DFT results

- Ba2NiGe2 (space group P21/m): r²SCAN largest atom-resolved magnetic moment 0.27 μ_B, saturation magnetization 0.00 T, magnitude of the spin polarisation P at the Fermi energy 0.00 %, energy gain of the FM state over the most stable alternative spin configuration -9 meV per magnetic atom
- CuNi$_2$S$_3$ (space group R3m): r²SCAN largest atom-resolved magnetic moment 1.16 μ_B, saturation magnetization 0.00 T, magnitude of the spin polarisation P at the Fermi energy 0.00 %
- CdI2-type MnI$_2$: r2SCAN+rVV10 largest atom-resolved magnetic moment 4.54 μ_B, saturation magnetization 0.00 T, energy gain of the FM state over the most stable alternative spin configuration -4 meV per magnetic atom; vs expt.: ordered moment = 4.6 μB (trigonal, for Mn, 1.3 K)
- SrLa$_{23}$V$_7$BO$_{48}$ (space group Pm): HSE (remark: the magnetic order is undecided) largest atom-resolved magnetic moment 1.44 μ_B, saturation magnetization 0.12 T, energy gain of the FM state over the most stable alternative spin configuration 0.0 meV per magnetic atom
- MoSn$_{15}$Ge$_{31}$Si$_{16}$As (space group P1): r²SCAN (remark: the magnetic order is undecided) largest atom-resolved magnetic moment 0.72 μ_B, saturation magnetization 0.01 T, energy gain of the FM state over the most stable alternative spin configuration 1 meV per magnetic atom
- Fe$_{15}$Co$_{12}$Cu$_2$Ga$_3$ (space group P$\bar{4}$m2): r²SCAN (remark: the magnetic order is undecided) largest atom-resolved magnetic moment 3.12 μ_B, saturation magnetization 0.00 T, magnitude of the spin polarisation P at the Fermi energy 0.00 %, energy gain of the FM state over the most stable alternative spin configuration -1 meV per magnetic atom
- BaPdSi (space group P$\bar{6}$m2): r2SCAN+rVV10 largest atom-resolved magnetic moment 0.08 μ_B, saturation magnetization 0.06 T, magnitude of the spin polarisation P at the Fermi energy 7 %
- Mn$_9$Bi$_8$ (space group P$\bar{6}$m2): r²SCAN largest atom-resolved magnetic moment 4.20 μ_B, saturation magnetization 0.82 T, magnitude of the spin polarisation P at the Fermi energy 32 %, energy gain of the FM state over the most stable alternative spin configuration -13.6 meV per magnetic atom
- Mn3PdGe4 (space group R3): r²SCAN (remark: the magnetic order is undecided) largest atom-resolved magnetic moment 3.25 μ_B, saturation magnetization 0.00 T, magnitude of the spin polarisation P at the Fermi energy 0.00 %, energy gain of the FM state over the most stable alternative spin configuration -3.6 meV per magnetic atom
- Ta2Co3Si2 (space group R3m): r²SCAN largest atom-resolved magnetic moment 1.39 μ_B, saturation magnetization 0.37 T, magnitude of the spin polarisation P at the Fermi energy 93 %, energy gain of the FM state over the most stable alternative spin configuration 26 meV per magnetic atom
- La2Cu2O5 (space group Pm): r2SCAN+U largest atom-resolved magnetic moment 0.63 μ_B, saturation magnetization 0.00 T, energy gain of the FM state over the most stable alternative spin configuration -22 meV per magnetic atom
- NiRh$_2$Pt$_2$ (space group I4/mmm): r²SCAN largest atom-resolved magnetic moment 0.96 μ_B, saturation magnetization 0.16 T, magnitude of the spin polarisation P at the Fermi energy 23 %, energy gain of the FM state over the most stable alternative spin configuration 9 meV per magnetic atom
- LiCa$_3$Fe$_{12}$Ti$_{16}$O$_{48}$ (space group Cm): r2SCAN+U largest atom-resolved magnetic moment 3.97 μ_B, saturation magnetization 0.21 T, energy gain of the FM state over the most stable alternative spin configuration -1 meV per magnetic atom
- MoHg$_7$As$_7$P$_6$ (space group R3): r²SCAN largest atom-resolved magnetic moment 2.06 μ_B, saturation magnetization 0.00 T, energy gain of the FM state over the most stable alternative spin configuration -4 meV per magnetic atom
- Cu$_3$Al$_2$W$_2$O$_{12}$ (space group Pn$\bar{3}$): r2SCAN+U largest atom-resolved magnetic moment 0.69 μ_B, saturation magnetization 0.00 T, energy gain of the FM state over the most stable alternative spin configuration -1.1 meV per magnetic atom
- Ti$_4$RuO$_2$ (space group I4/mmm): r²SCAN largest atom-resolved magnetic moment 0.58 μ_B, saturation magnetization 0.00 T, magnitude of the spin polarisation P at the Fermi energy 0.00 %, energy gain of the FM state over the most stable alternative spin configuration -23 meV per magnetic atom